| Crystal | Symmetry | System | Method | Net magnetic moment [μB per atom] |
|---|---|---|---|---|
| Mn3Al | P63/mmc | on the lattice of Mn3Ga | r2SCAN+rVV10 | 2.6 |